First-principles data

- amorphous TiO2 with 4.1 OH per nm², inhibitor layer of acetylacetone (enol) (bound by Hacac + OH* → C5H7O2* + H2O), 1.46 nm² cell: optB88-vdW//r²SCAN+rVV10 (remark: r2SCAN+rVV10 missed its lab check on layers' densities and losses; one patch of a glass that a learned potential made; sensitive to the site) maximum coverage before sites run out or added molecules gain over 1.0 eV less than the first 2.7 molecules per nm²
- the gas-phase dissociation MoOClI → MoClI + O: ωB97M-V//ωB97X-D3(BJ) (remark: not checked against measurements) 0 K bond dissociation energy 6.48 eV
- gas-phase reaction Al(CH3CH(CH2)CH3)2(dmap) → Al(CH3CH(CH2)CH3)2 + dmap, dmap: 1-dimethylamino-2-propoxide: CCSD(T)//PBE0-D3(BJ) (remark: not checked against measurements) enthalpy of reaction at 298 K 593.3 kJ/mol
- InGaZnO$_4$ (amorphous, quench rate = 270 K/ps), O atom (bonded to 1 Ga and 2 Zn; 2.97 Å from the defect) at an O vacancy (charge 0; the missing O was bonded to 2 Ga and 1 Zn; nearest metals Zn at 1.6 Å, Ga at 1.8 Å, Ga at 1.8 Å, Zn at 3.2 Å and In at 3.4 Å): LAK on r²SCAN geometries (remark: such values missed their lab check; a learned potential made the glass) C_Q(¹⁷O) 4.96 MHz
- amorphous In-Ga-Zn oxide (In:Ga:Zn = 3:2:1), Ga atom (bonded to 4 O at 1.80 to 1.93 Å), defect-free, quenched sample 1: HSE06 on r²SCAN geometries (remark: such values missed their lab check; a learned potential made the glass) ⁷¹Ga quadrupolar coupling constant C_Q 27.3 MHz
- a 2-atom W cluster on Si(100)-(2×1), with one F on each dimer atom, lowest form found, including any reaction with the surface: GGA-PBEsol (remark: the same calculation in r2SCAN+rVV10 missed its lab check; an atom lies within the surface; it reacts with the surface, and a lower structure may well be missing) island binding energy per atom with respect to well-separated adatoms (> 0 if bound) 1.19 eV, E/atom above the bulk metal 2.73 eV, cluster binding energy per atom with respect to atoms in vacuum (> 0 if bound) 6.42 eV
- wurtzite Al0.75Sc0.25N with O on 6.25% of the anion sites and compensating vacancies on 2.08% of the cation sites, (0001) film at +1% biaxial strain, one quasi-random Al35Sc12N45O3 cell, single domain: LDA (remark: not checked against measurements) elastic stiffness constant C$_{11}$ 303 GPa, elastic stiffness constant C$_{12}$ 142 GPa, elastic stiffness constant C$_{13}$ 125 GPa, elastic stiffness constant C$_{33}$ 208 GPa, elastic stiffness constant C$_{44}$ 104 GPa
- SiCl$_3$⁻ + Co(CO)$_2$ fragmentation channel in DEA to gaseous Co(SiCl$_3$)(CO)$_2$: ωB97M-V//ωB97X-D3(BJ) (remark: not checked against measurements; the double hybrid and the other functionals disagree; a ground state's spin is unsure) thermochemical reaction threshold ΔE(0 K) -0.72 eV
- a-InGaZnO (In:Ga:Zn = 2:1:3), Zn atom (bonded to 5 O at 1.97 to 2.48 Å), defect-free, quenched sample 2: r²SCAN with semicore states (remark: such values missed their lab check; a learned potential made the glass) ⁶⁷Zn NQCC (C_Q) 17.3 MHz
- OH on the bare MgO(100) surface, coverage 0.71 per nm², intact: r²SCAN+rVV10 shortest O(adsorbate)-Mg(surface) bond length 2.21 Å, largest O-H bond length change upon adsorption -0.009 Å
- SnO$_2$:Nb (P42/mnm, 6.25% of the Sn sublattice, [Nb] = 1.7×10²¹ cm⁻³), periodic array of neutral dopants, at the undoped r2SCAN lattice, no spin-orbit coupling: TASK on r²SCAN geometries (remark: the same calculation in HSE06 missed its lab check; dopant states pin the Fermi level, so the carrier count is an estimate) conductivity effective mass along c (pristine host, rigid-band model, same electron density) 0.256 m_0, m$_{opt}$,⊥c (undoped host, RBA, matched electron concentration) 0.311 m_0
- bare RuAl(110), surface Ru atom (bonded to H, 6 Al and 4 Ru, and to C of the adsorbate; 0.1 Å above the adsorbate-free surface's top heavy atom; one of 2 alike) beside intact adsorbed (2,4-dimethylpentadienyl)(ethylcyclopentadienyl)ruthenium, coverage 1.00 per nm²: r²SCAN+rVV10 (remark: partly dissociated, with a bond stretched by over 18%) r(Ru-H) 1.83 Å, smallest bond length d(Ru–Al) 2.53 Å, max. Ru-Al bond distance 2.67 Å, min. Ru-Ru bond distance 2.89 Å, longest Ru-Ru bond distance 3.10 Å, Ru(surface)-C(adsorbate) bond distance 2.39 Å
- Mo$_2$OsB$_2$ [Pnnm], r2SCAN structure, axes c < a < b: r²SCAN + Boltzmann transport with a constant mean free path (remark: not checked against measurements) three-axis average of the transverse orbital MR at a field-mean free path product of 100 T nm 3.9 %, three-axis average of the transverse orbital MR at a field-mean free path product of 1000 T nm 71 %, longitudinal orbital MR (three-axis average, field × mean free path = 100 T nm) 2.2 %, longitudinal orbital MR (three-axis average, field × mean free path = 1000 T nm) 30 %
- a free-standing (-101) film of 8 cation layers cut from monoclinic (P21/c) ZrO2, with 3 HCl taken up on each face per 35 Å² cell: r²SCAN+rVV10 (remark: the same calculation in HSE06 missed its lab check; sensitive to the arrangement of H; the k-mesh can miss a band edge) ionization energy from the bulk VBM averaged over both surfaces 8.49 eV
- gaseous N2F2⁺, doublet, cation of: difluorodiazene: ωB97X-D3(BJ) ZPE 0.338 eV
- dissociative electron attachment to gas-phase Cu(O$_2$CH) giving O$_2$CH⁻ and Cu: CCSD(T)//ωB97X-D3(BJ) (remark: not checked against measurements) thermochemical reaction threshold ΔE(0 K) 0.28 eV